Computed values

crystal & space group & method & electric field gradient V_zz at Y [×10²¹ V/m²] & Y-site field-gradient asymmetry parameter & electric field gradient V_zz at Ni [×10²¹ V/m²] & Ni-site field-gradient asymmetry parameter & absolute value of the nuclear quadrupole coupling constant of nickel [MHz] & highest pure quadrupole resonance frequency of nickel [MHz] \\
\hline
Y2Ni2Au & P4/mbm & r2SCAN meta-GGA & 3.64 & 0.75 & 6.13 & 0.10 & 24.0 & 12.0 \\